* hexagonal CsAs4N3O6 (space group P6/mmm, #191): LDA ΔE_f -1.12 eV/atom
* C9H8BrNS (space group P-1), at 0.5 GPa: rVV10 (remark: doubtful: the cells may differ in a second way, such as a distortion that only some of them made, so their differences needn't come from the stated change) electron band mass 1.97 m_e
* orthorhombic Si2CN4 (space group Aea2, #41), under uniaxial strain of -0.5% in the [010] direction: PBEsol (remark: doubtful) hole conductivity effective mass (directional harmonic mean) 1.892 m_e
* rhombohedral MgZnS2 (magnesium zinc sulfide) (space group R3m, #160): DD-RSH-CAM calculated E_g (direct) 4.670 eV
* monoclinic Sr2ZrPbO6 (strontium zirconium lead oxide) (space group C2/m, #12): SOGGA11 ΔE_f -2.12 eV/atom
* monoclinic AuZnI3 (gold zinc iodide) (space group C2/m, #12), in the InZnI3 lattice: r²SCAN+rVV10 (remark: doubtful: a control may not isolate what it is meant to, or may not be quite as described) strong optical absorption onset E_onset at 10 μm⁻¹ 2.848 eV, 589 nm reflectivity 16.65 %, n(589 nm) 2.379, optical extinction coefficient at a wavelength of 589 nm 0.000, n(193 nm) 2.128, optical extinction coefficient at a wavelength of 193 nm 1.206
* rhombohedral ZnAlPSe (space group R3m, #160): RPA@r²SCAN ΔE_f -0.85 eV/atom
* HfWO5 (space group C2/m), Cm order with 86% unlike pairs: PBEsol mean atomic volume 14.0 A^3/atom
* rhombohedral NaLiTa2O6 (sodium lithium tantalum oxide) (space group R3, #146), ordered R3 structure with 100% unlike-atom pairs: GW (G0W0@r²SCAN) calculated energy band gap 5.19 eV
* monoclinic CdGePSb (space group Pc, #7), ordered P1 structure with 50% unlike-atom pairs: HSE06 (remark: doubtful: the gap is so narrow that the bands may be crossed or inverted) calculated energy band gap 0.12 eV
* monoclinic Ga2Al6N6AsP (space group Cm, #8): SOGGA mean atomic volume 12.8 A^3/atom
* trigonal CsMoSeO6 (space group P312, #149): PBEsol mean atomic volume 16.9 A^3/atom
* monoclinic In3Ga3Sb5As (space group Pm, #6): PET-MAD-S 1.6 (machine-learned potential) lowest Γ-point phonon frequency excluding acoustic modes (imaginary reported as negative) 19.43 cm^-1
* trigonal Co2N (dicobalt nitride) (space group P-31m, #162): RPA@r²SCAN ΔE_f 0.24 eV/atom
* monoclinic ZrMo2SnSe8 (zirconium molybdenum tin selenide) (space group P2/m, #10): r²SCAN+rVV10 ΔE_f -0.63 eV/atom
* orthorhombic SrCaZnP2 (strontium calcium zinc phosphide) (space group Cmc2_1, #36): PET-OMat-S+D3(BJ) (machine-learned potential) lowest Γ-point phonon frequency excluding acoustic modes (imaginary reported as negative) 86.96 cm^-1